Computed values

* rhombohedral V$_2$NbC$_2$ (11-20) surface (R-3m), 10.5 Å slab: HSE06 electron work function 3.6 eV
* NbTa$_2$AsP$_2$, (010) film, ~15 Å thick ({10-10} of the parent hexagonal lattice), outermost Ta replaced by V: PBEsol electron work function 4.3 eV
* AuAgCl$_4$, Mg substituting for Ag (MgAg) in a sheet, 1/6 substitution: HSE06 electron work function 5.9 eV
* tetragonal Sn$_4$NiIr (101) surface (P4/mmm), 10.9 Å slab: BEEF-vdW electron work function 4.4 eV
* AgAl3 (Pmmn), (010) surface, 8.0 Å film: mTASK electron work function 4.2 eV
* monoclinic Ge$_5$Te$_6$ (110) surface (C2/m), 17.5 Å slab: PBEsol (remark: doubtful: the cells may differ in a second way, such as a distortion that only some of them made, so their differences needn't come from the stated change) electron work function 4.7 eV
* Zr5Rh4Cu (P4/mmm), (110) surface, 7.0 Å film: r²SCAN+SOC electron work function 3.9 eV
* orthorhombic Co$_2$Mo (001) surface (Cmcm), 10.2 Å slab: WC electron work function 4.7 eV
* tetragonal Pt$_2$Fe (001) surface (I4/mmm), 5.7 Å slab: PBEsol electron work function 5.3 eV
* monoclinic InPd$_7$Sb$_2$As$_2$ (100) surface (C2/m), 8.1 Å slab: SCAN+rVV10 electron work function 4.6 eV
* tetragonal CuMnZr$_2$ (110) surface (P4/mmm), 9.0 Å slab: BLYP electron work function 3.7 eV
* orthorhombic InMgCa$_3$ (001) surface (Cmcm), 8.2 Å slab: PBEsol electron work function 3.2 eV
* rhombohedral SnAu$_2$Sb (11-20) surface (R3m), 6.2 Å slab: MS-B86bl electron work function 4.4 eV
* tetragonal ordered Mg$_{0.8}$Zn$_{0.2}$Y (101) surface (P4/mmm), 10.8 Å slab: r2SCAN electron work function 3.2 eV
* orthorhombic NiCo (001) surface (Pnma), 9.9 Å slab: PBEsol electron work function 4.5 eV
* tetragonal Al$_2$Ru$_3$Ta (110) surface (P4/mmm), 8.7 Å slab: r2SCAN electron work function 4.7 eV